Al replacing Ni at the coincidence heterointerface of NiAl(110) and the Ta-terminated (0001) face of WC-prototype TaN, one antisite atom per 1.51 nm², 13:20 coincidence of surface cells, 16.1° rotation, TaN strained by 1.5% and -0.6% by r2SCAN (remark: not checked against measurements; an idealized interface, with no sites tried inside the TaN; the host has moments that may be an artifact; the conductor would break within itself first) → free-surface segregation energy from a substitutional site in bulk NiAl (negative if bound) (antisite atom on the TaN fracture surface) -1.01 eV
Al substituting for Ni at the coincidence interface of NiAl(110) with bcc Ta(110), a single antisite atom per 0.70 nm², 2:3 in-plane cell ratio, misoriented by 0°, Ta strained 0.1%/0.1% by r2SCAN (remark: not checked against measurements; an idealized interface, with no sites tried inside the Ta; the conductor would break within itself first) → free-surface segregation energy from a substitutional site in bulk NiAl (negative if bound) (antisite atom on the Ta fracture surface) -0.59 eV
S substituting for Ni at the metastable form of the coincidence interface of NiAl(110) with N-terminated wurtzite AlN(000-1), one solute atom per 0.93 nm², matched at 8:11 surface cells, rotated by 12.4°, AlN strained by 3.7% and -2.7% by r2SCAN (remark: not checked against measurements; an idealized interface, with no sites tried inside the AlN; the clean interface may be only metastable; a lower, rearranged form isn't counted; the conductor would break within itself first; the fracture surfaces are metastable; includes a transfer of charge that parted faces wouldn't have) → FS segregation energy on the AlN side of the fracture with respect to substitutional solute in bulk NiAl (negative favors segregation) -4.35 eV
substitutional Mn on Al sites at the NiAl(110)/O-terminated α-quartz SiO2(0001) coincidence interface, one solute per 1.74 nm² of interface, lattice-matched at 15:8 surface cells with a 30° twist, mismatch strain of 2.9% and 0.8% taken up by SiO2 by r2SCAN (remark: not checked against measurements; an idealized interface, with no sites tried inside the SiO2; the partner has distorted; the conductor would break within itself first; the fracture surfaces are metastable; the bare oxygen-rich face may have a lower form) → substitutional-solute segregation energy to the NiAl fracture surface from bulk NiAl (negative for favorable segregation) -0.59 eV